Calculated properties

Q: What does LDA give for Mg3N2 (11-20) in No. 167 (8.1 Å film)?
A: The electron affinity χ is 2.18 eV.

Task: estimate the vdW-DF3-opt1 result for CoSn4 (010) in No. 68 (23.0 Å film) (remark: doubtful).
Answer: near-Fermi-level density of states (DOS, window half-width ≈ 0.2 eV) 0.389 states/eV per atom

Task: estimate the SG4 result for SbZnZr4 in No. 124.
Answer: near-Fermi-level density of states (DOS, window half-width ≈ 0.4 eV) 0.929 states/eV per atom

Q: What does r2SCAN give for the In(Si) defect in Lu2O7Si2 in No. 12 (1 in 8)?
A: The total magnetic moment per cell is 1 μ_B and the largest on-site spin moment is 0.635 μ_B.

Q: What does r2SCAN+D3(BJ) give for the neutral V(Si) defect (site 8 of 11) in CGe4Si11 in No. 6 (32-atom cell)?
A: The near-Fermi-level density of states (DOS, window half-width ≈ 0.4 eV) is 0.138 states/eV per atom.

Q: What does r2SCAN give for GeLi3 in No. 71?
A: The theoretical band-gap energy is 0.00 eV.

Q: What does r2SCAN+SOC give for Rb (001) in No. 139 (21.3 Å film)?
A: The electron work function is 2.06 eV.
Experimentally, Rb (Im-3m) has a work function of 2.13 eV (mean of literature values).

Q: What does r2SCAN give for CoNiSi (001) in No. 62 (3.5 Å film)?
A: The total magnetic moment per atom is 0.72 Bohr magnetons per atom.

Task: estimate the r2SCAN result for AuMgO6Se2 in No. 2.
Answer: cell parameter a 5.021 Å, lattice parameter b 5.021 Å and c 6.517 Å

Task: estimate the HSE06 result for Zr8Pt2In3Ga3 in I4/mmm.
Answer: heat of formation -0.61 eV per atom

Q: What does MACE-MPA-0 (machine-learned potential) give for Ba3Al2SnO9 in P-3m1?
A: The mean atomic volume is 13.1 Å3/atom.

Task: estimate the r2SCAN+rVV10 result for an atomically thin sheet of ClFeO4W in No. 129 (1 layer) (remark: not the ground state).
Answer: E_vac − E_VBM 8.40 eV

Task: estimate the PBEsol result for AgCuIn2S3Te in No. 8.
Answer: mean atomic volume 24.2 Å3/atom

Task: estimate the HSE06+D3 result for an atomically thin sheet of BrClO2Sc2 in No. 25 (1 layer).
Answer: mean nearest-neighbour distance 2.246 Å, distance between the outermost atomic planes 5.666 Å, cell parameter a 3.503 Å and lattice parameter b 3.949 Å

Q: What does PBEsol give for the (010) surface of Cr4Ni in Fmmm (3.9 Å film)?
A: The electron work function is 4.84 eV.

Q: What does LDA give for Fe3NiB4 in Imm2?
A: The total magnetic moment per atom is 0.41 Bohr magnetons per atom.

Q: What does BLYP give for Li2ZnHfS4 in P-42m?
A: The heat of formation is -1.39 eV per atom.

Task: estimate the LDA result for the I(Br) defect in zinc blende BrLi (1 in 27) (remark: doubtful: it includes the strain energy of another functional's geometry).
Answer: substitutional energy 0.64 eV

Q: What does PBEsol give for Cd2MgSTe2 (010) in No. 44 (6.6 Å film)?
A: The theoretical E_g (direct) is 1.846 eV.

Task: estimate the r2SCAN result for CoNb5PtRu5 in No. 44.
Answer: mean atomic volume 15.3 Å3/atom

Q: What does r2SCAN+SOC give for a neutral Cu vacancy (site 3 of 4) in ScCu8Sn3 in P3m1 (36-atom cell, from the pure elements) (remark: doubtful: it includes the strain energy of another functional's geometry)?
A: The ΔE_f is 0.69 eV.

Q: What does r2SCAN+D3(BJ) give for an atomically thin sheet of PtTe6V2?
A: The electron work function is 5.07 eV.

Q: What does HSE12 give for double perovskite CoFeLa2O6 (11-20) in No. 148 (8.2 Å film)?
A: The electron affinity χ is 3.60 eV.

Q: What does HSE12s give for O6Ra2TaTl (110) in No. 225 (9.0 Å film)?
A: The E_vac − E_VBM is 6.55 eV.